Computed values

When Ca3PSb [Pmm2] (-2.25% biaxial strain in the (010) plane, other dimensions held) is calculated with DFT (PBEsol) (remark: without LO-TO splitting), the highest zone-center phonon frequency is 287 cm-1.
We ran rVV10 on Al3B4N7 [Cm] and found that its mean electron effective mass is 0.47 m_e.
When N<sub>8</sub>Nb<sub>2</sub>Ti<sub>3</sub>W<sub>3</sub> [P3m1, no. 156] ((0001) in-plane biaxial strain of +3%) is calculated with DFT (PBEsol), the density of states within about 0.4 eV of the Fermi level is 0.355 states/eV per atom, the energy relative to the unstrained cell is 39.09 meV/atom and the mean in-plane stress, positive in tension is 20.03 GPa.
We ran DFT (PBE) on AlWN2 [P-3m1] and found that its density of states within about 0.2 eV of the Fermi level is 0.233 states/eV per atom and its mean Fermi velocity is 7.300 10⁵ m/s.
We ran DFT (PBE) on As<sub>2</sub>S<sub>2</sub>SnTe<sub>2</sub> [I-4m2, no. 119] (remark: doubtful) and found that its density of states within about 0.2 eV of the Fermi level is 0.604 states/eV per atom.
When AlCu<sub>2</sub>InSe<sub>4</sub> [P-3m1, no. 164] (uniaxially strained by +2.25% along [11-20], zero transverse strain) is calculated with GLLB-SC, the computed band gap is 1.37 eV.
When Cs<sub>4</sub>O<sub>4</sub>Sn [C2/c, no. 15] is calculated with MACE-MPA-0 (machine-learned potential), the lowest optical phonon at the zone centre (negative if imaginary) is 20.77 cm⁻¹.
When an atomically thin sheet of Se<sub>2</sub>V is calculated with r2SCAN meta-GGA (remark: doubtful), the net magnetic moment is 0.31 μB/atom.
When Zn5S3SeTe [Imm2] is calculated with HSE03, the computed smallest direct gap is 1.986 eV.
We ran DFT (PBEsol) on Al3BP3Sb [P3m1] (on the lattice of Ga3BP3Sb) and found that its mean distance to the nearest neighbour is 2.297 Å and its mean distance from the Al site to its 4 nearest neighbours is 2.382 Å.
We ran RPBE on CGe<sub>3</sub>Si<sub>4</sub> [P-43m, no. 215] and found that its density of states at the Fermi level is 0.055 states/eV per atom.
When O<sub>6</sub>RuSnSr<sub>2</sub> [C2/m, no. 12] is calculated with DFT (PBE), the shortest distance from Sn to its first shell of neighbours is 2.084 Å and the longest distance from Sn to its first shell of neighbours is 2.094 Å.
When HfZrN2 [Pmmn] (+2% biaxial strain in the (001) plane, other dimensions held) is calculated with r2SCAN meta-GGA, the density of states within about 0.2 eV of the Fermi level is 0.274 states/eV per atom and the mean in-plane stress, positive in tension is 12.13 GPa.
When AgAu4Al [P-6m2] (on the lattice of AgAu4In) is calculated with WC, the density of states within about 0.2 eV of the Fermi level is 0.300 states/eV per atom.
We ran DFT (PBE) on O<sub>6</sub>Pb<sub>2</sub>TiZr [I4mm, no. 107] ((001) in-plane biaxial strain of +2%) and found that its computed smallest direct gap is 2.443 eV.
When AgBiGe<sub>2</sub>P<sub>4</sub> [I-4, no. 82] is calculated with DFT (PBE), the volume is 24.1 Å³/atom.
We ran PET-OMAD-S (machine-learned potential) on ordered ZnTe<sub>0.75</sub>S<sub>0.25</sub> [P-43m, no. 215] ((001) in-plane biaxial strain of -1.6%) and found that its energy relative to the unstrained cell is 2.846 meV/atom and its mean in-plane stress, positive in tension is -1.140 GPa.
When ordered GaP<sub>0.25</sub>As<sub>0.75</sub> [Amm2, no. 38] is calculated with GFN1-xTB (tight binding), the volume is 23.6 Å³/atom.
We ran DFT (PBE) on GeMoSi<sub>3</sub>Ta [Amm2, no. 38] and found that its density of states within about 0.2 eV of the Fermi level is 0.271 states/eV per atom.
We ran revPBE+D3 on In<sub>3</sub>PSb<sub>2</sub> [Imm2, no. 44] (-1.5% uniaxial strain parallel to [100]) and found that its volume is 32.2 Å³/atom.
When HfTi3O8 [Cmmm] (+3% biaxial strain in the (010) plane) is calculated with DFT (PBE), the longest distance from Hf to its first shell of neighbours is 2.119 Å and the strain normal to the (010) plane is -0.934 %.
When RuNiAl2 [P4/mmm] (+3% biaxial strain in the (001) plane) is calculated with DFT (PBEsol), the volume is 13.0 Å³/atom.
We ran MACE-MPA-0+D3(BJ) (machine-learned potential) on MgSe<sub>3</sub>Zn<sub>2</sub> [P3m1, no. 156] and found that its bulk modulus is 59 GPa.
We ran rev-vdW-DF2 on Co<sub>3</sub>Fe<sub>2</sub>Ni<sub>3</sub> [Pmmm, no. 47] and found that its density of states within about 0.2 eV of the Fermi level is 0.839 states/eV per atom, its spin polarisation near the Fermi level is -51.50 % and its largest spin moment on one atom is 2.631 μB.